Computed values

rhombohedral Ba2LuBiO6 (#148) by PBE → computed minimum direct band gap 1.74 eV
orthorhombic KVMoF6 (#47) by r2SCAN+rVV10 → net spin moment 0.00 μB per atom
tetragonal Fe2RhAl2 (#139) by r2SCAN → E_form -0.58 eV per atom
CaGeF6 (P42/mcm) by r2SCAN → mass density 3.89 g cm⁻³, energy relative to competing phases 25 meV/atom, crystal binding energy relative to isolated atoms 4.68 eV per atom